Computed values

Calculations on HfSn2(0001) surface in P6222 (5.1 Å thick film) with DFT-PBE yield a mean density of states in a window of roughly ±0.2 eV centred on E_F of 0.819 states/eV per atom. Calculations on VAlO3(0001) surface in R-3 (9.1 Å thick film) with DFT-PBE yield a mean density of states in a window of roughly ±0.2 eV centred on E_F of 0.734 states/eV per atom, a spin polarization near the Fermi level of 100 % and a highest spin moment of any atom of 2.004 μB. Calculations on a (10-10)-oriented film of Pd (thickness of about 9 Å, with substitution of the outermost Pd by Rh) with DFT-r2SCAN (remark: doubtful) yield a mean density of states in a window of roughly ±0.2 eV centred on E_F of 1.948 states/eV per atom. Calculations on a freestanding sheet of CuSe in P4/nmm (layer count 2) with PBE+D3(BJ) yield a mean density of states in a window of roughly ±0.2 eV centred on E_F of 0.672 states/eV per atom. With DFT-PBE, we obtain for TiGeSi(001) surface in C2/c (8.7 Å thick film) a mean density of states in a window of roughly ±0.2 eV centred on E_F of 0.785 states/eV per atom. Calculations on the (001) surface of β-WB in Cmcm (9.3 Å film) with DFT-PBE yield a mean density of states in a window of roughly ±0.2 eV centred on E_F of 0.597 states/eV per atom. With DFT-r2SCAN, we obtain for 3C-Ag(001) surface (8.1 Å thick film) a mean density of states in a window of roughly ±0.2 eV centred on E_F of 0.265 states/eV per atom. Calculations on Ta2WCN2 in Amm2 with DFT-PBEsol yield a mean density of states in a window of roughly ±0.2 eV centred on E_F of 0.058 states/eV per atom, a modulus of rigidity (Hill average) of 266.5 GPa and a Young's modulus E in the Hill approximation of 646.1 GPa. With optB88-vdW, we obtain for Ir2B3(100) surface in C2/m (15.7 Å thick film) a mean density of states in a window of roughly ±0.2 eV centred on E_F of 0.267 states/eV per atom. Calculations on NiFe(11-20) surface in R-3m (6.3 Å thick film) with DFT-r2SCAN yield a mean density of states in a window of roughly ±0.2 eV centred on E_F of 0.778 states/eV per atom, a spin polarization near the Fermi level of -66.02 % and a highest spin moment of any atom of 3.191 μB. With DFT-PBE, we obtain for B2 CoFe in Pm-3m a mean density of states in a window of roughly ±0.2 eV centred on E_F of 0.724 states/eV per atom, a mean magnitude of the group velocity on the Fermi surface of 3.818 10⁵ m/s, a spin polarization near the Fermi level of -56.62 % and a highest spin moment of any atom of 2.780 μB. As measured, it has an ordered moment of 3.05 μB (ordered CsCl type, for Fe, approximate). With DFT-PBEsol, we obtain for LiYAlSi2 in Imm2 a mean density of states in a window of roughly ±0.2 eV centred on E_F of 0.473 states/eV per atom. With DFT-PBEsol, we obtain for CrFe2Al in Fm-3m a mean density of states in a window of roughly ±0.2 eV centred on E_F of 1.005 states/eV per atom, a mean magnitude of the group velocity on the Fermi surface of 1.282 10⁵ m/s, a spin polarization near the Fermi level of 81.59 % and a highest spin moment of any atom of 0.952 μB. With DFT-PBE, we obtain for TiMo in Cmmm a mean density of states in a window of roughly ±0.2 eV centred on E_F of 1.211 states/eV per atom and a mean magnitude of the group velocity on the Fermi surface of 4.412 10⁵ m/s. With r2SCAN+D3(BJ), we obtain for LiMg2 in P63/mmc (remark: doubtful) a mean density of states in a window of roughly ±0.2 eV centred on E_F of 0.362 states/eV per atom. With optB88-vdW, we obtain for ZrTiSi2(010) surface in Pmc21 (5.2 Å thick film) a mean density of states in a window of roughly ±0.2 eV centred on E_F of 1.221 states/eV per atom. With PBE+D3(BJ), we obtain for ZrSnSe4 in P2/m a mean density of states in a window of roughly ±0.2 eV centred on E_F of 0.233 states/eV per atom. Calculations on V2SbTeS in P21/m with r2SCAN+SOC yield a mean density of states in a window of roughly ±0.2 eV centred on E_F of 0.546 states/eV per atom. With DFT-PBE, we obtain for NiAl4(001) surface in I4/m (3.9 Å thick film) (remark: doubtful) a mean density of states in a window of roughly ±0.2 eV centred on E_F of 0.734 states/eV per atom. Calculations on a (001) film of Mg2Zn (about 14 Å thick, with Ag for the outermost Mg) with DFT-PBEsol (remark: doubtful) yield a mean density of states in a window of roughly ±0.2 eV centred on E_F of 0.400 states/eV per atom. Calculations on the (11-20) surface of LaHg2 in P6/mmm (12.5 Å film) with revPBE yield a mean density of states in a window of roughly ±0.2 eV centred on E_F of 0.884 states/eV per atom. Calculations on the (001) surface of MoAlB MAB phase in Cmcm (7.7 Å film) with DFT-r2SCAN yield a mean density of states in a window of roughly ±0.2 eV centred on E_F of 0.455 states/eV per atom. Calculations on a (010) film of CrAs (about 7 Å thick, with Sb for the outermost As) with DFT-PBE yield a mean density of states in a window of roughly ±0.2 eV centred on E_F of 0.676 states/eV per atom, a spin polarization near the Fermi level of 34.27 % and a highest spin moment of any atom of 2.885 μB. Calculations on TaW(010) surface in Cmmm (9.2 Å thick film) with DFT-PBE yield a mean density of states in a window of roughly ±0.2 eV centred on E_F of 0.826 states/eV per atom.